First-principles data

With r2SCAN+D4, we obtain for Al5In2As4P3 [R3m] (+1% biaxial strain in the (0001) plane) a mean electronic dielectric constant ε∞ of 8.564 and a long-wavelength refractive index n∞ averaged over polarisation directions of 2.926.

Calculations on HgNa2S2 [I4/mmm] with GGA-PBEsol yield a mean electronic dielectric constant ε∞ of 4.067, a long-wavelength refractive index n∞ averaged over polarisation directions of 2.017, an optical anisotropy Δn (ne − no) of 0.504 and a min. optical phonon freq. at Γ (imag. as negative) of 18.40 cm-1.